Computed values

compound	space group	case	method	result
hafnia (HfO2)	#12	(110) surface, 8.9 Å thick	HSE06 hybrid DFT	average nearest-neighbor distance 1.986 Å; distance between the top and bottom atomic planes of the slab 7.558 Å; smallest interatomic separation 1.932 Å
Bi1 Sc2 Se1	#166	(10-10) surface, 3.4 Å thick	r2SCAN meta-GGA	average nearest-neighbor distance 2.706 Å; distance between the top and bottom atomic planes of the slab 5.368 Å; smallest interatomic separation 2.621 Å
ZrTaSnSe6	Cm	sheet, 2 layers	r2SCAN+D3(BJ)	average nearest-neighbor distance 2.630 Å; vertical height h between the lowest and highest atoms 9.403 Å; average interlayer spacing 6.173 Å
Al2 Co1 Ni2	-	(10-11)-oriented film, thickness ≈ 9 Å, indices referred to the ordered cell, Cu substituted for the outermost Al	GGA-PBEsol	average nearest-neighbor distance 2.332 Å; vertical height h between the lowest and highest atoms 7.506 Å; distance from a substituent to the closest unsubstituted atom of the slab 2.446 Å